First-principles data

crystal  symmetry  system  functional  remark  γ_surf [J m-2]
rhombohedral CsGeH3(10-10) slab  R3m  -  r2SCAN+rVV10  -  0.19
monoclinic ZnGaAlGeN4(010) slab  Pc  -  DFT-r2SCAN  -  1.79
orthorhombic ScGa2(112) slab  Imma  -  DFT-r2SCAN  -  1.08
orthorhombic Ca2GaAlO5(110) slab  Ima2  -  DFT-r2SCAN  -  1.46
olivine-type calcium orthogermanate(100) slab  -  -  DFT-r2SCAN  -  0.98
Ti5Pb3  Cmcm  (011) surface  DFT-r2SCAN  -  1.12
CSe2  I-42d  (100) surface  r2SCAN+rVV10  -  0.35
cubic HfNi3(100) slab  Pm-3m  spin polarisation off  DFT-r2SCAN  -  2.43
rhombohedral NaOCN (sodium cyanate)  R3m  (11-20)-oriented surface  r2SCAN+rVV10  -  0.33
PbSn2GeTe4  Cm  (31-1) surface  r2SCAN+rVV10  -  0.34
rhombohedral Mg2ZnN2(11-20) slab  R-3m  -  DFT-r2SCAN  -  1.14
orthorhombic KNaMg2H2F4(001) slab  Immm  -  r2SCAN+rVV10  -  0.64
Ga8Te7Se5  P1  (21-1) surface  r2SCAN+rVV10  -  0.51
CaPtO3  Cmcm  (130) surface  DFT-r2SCAN  -  1.44
orthorhombic AuSi2P3(110) slab  Cmc2_1  -  DFT-r2SCAN  -  0.44
cubic InSb3O6(110) slab  Ia-3  -  r2SCAN+rVV10  perhaps lowered by a distortion  0.02
hexagonal TaMoAs2(11-20) slab  P-6m2  -  DFT-r2SCAN  -  1.94
orthorhombic RbSnBi(110) slab  C222_1  -  DFT-r2SCAN  -  0.18
Li3Ni7TiO11  P1  (111) surface  DFT-r2SCAN  -  1.41
Tl2SrSb4Si4O20  Pc  (021) surface  r2SCAN+rVV10  perhaps lowered by a distortion  1.39
TlBi3Te2I6  C2  (111) surface  r2SCAN+rVV10  -  0.18
orthorhombic HfTiO(100) slab  Cmmm  -  DFT-r2SCAN  -  2.05
rhombohedral AlRe3O12 (aluminum perrhenate)  R3  (10-11)-oriented surface  DFT-r2SCAN  may be polar  0.44
rhombohedral CaY3O2N2(01-15) slab  R-3m  -  DFT-r2SCAN  -  1.27
Hf3Zr3N8  Pmmn  (010) surface  DFT-r2SCAN  may be polar  1.79
Sc2O  Pn-3m  (111) surface  r2SCAN+rVV10  -  0.95
ZnTaO3  P-1  (102) surface  DFT-r2SCAN  -  0.62
tetragonal HfZrIr2Sb2(101) slab  P-4m2  -  DFT-r2SCAN  may be polar  1.81
tetragonal Mo7Re4RuAl2(111) slab  P4/mmm  -  DFT-r2SCAN  -  2.94
tetragonal Os4AlSi3(001) slab  P4/mmm  -  DFT-PBEsol  -  2.38
hexagonal LuCuO2(20-21) slab  P6_3/mmc  -  DFT-r2SCAN  may be polar  1.10
monoclinic Cu2Se (copper(I) selenide)  P2_1/c  (100)-oriented surface  r2SCAN+rVV10  -  0.21